DFT results

With HSE06, we obtain for Ag2 As2 Au1 K3 [#11] a density of 4.957 g/cm³, a mean nearest-neighbour (NN) spacing of 2.879 Å, a lattice parameter a of 7.787 Å, a cell parameter along the b axis of 6.176 Å, a c-axis lattice parameter of 10.03 Å and a conventional unit cell angle β of 109.2 degrees.

With PBEsol, we obtain for MgCd2Te3 [C222] (C222 order with 27% unlike pairs) a density of 5.822 g/cm³, a mean nearest-neighbour (NN) spacing of 2.824 Å, a lattice parameter a of 4.497 Å, a cell parameter along the b axis of 7.766 Å and a c-axis lattice parameter of 20.65 Å.

With r2SCAN, we obtain for CrNiAl2 [P4/mmm] a density of 5.360 g/cm³, a mean nearest-neighbour (NN) spacing of 2.526 Å, a lattice parameter a of 2.934 Å, a c-axis lattice parameter of 5.927 Å and a mean distance between the chromium site and the 8 closest atoms of 2.598 Å.

With r2SCAN, we obtain for Mg2Co2Ga3 [C2/m] a density of 5.879 g/cm³, a mean nearest-neighbour (NN) spacing of 2.447 Å, a lattice parameter a of 9.361 Å, a cell parameter along the b axis of 3.733 Å, a c-axis lattice parameter of 6.634 Å and a conventional unit cell angle β of 113.7 degrees.